| Crystal | Space group | System | Functional | VBM depth below vacuum [eV] |
|---|---|---|---|---|
| brannerite-type CdV2O6 | C2/m | (010) surface, 5.3 Å film | vdW-DF-C09 | 7.02 |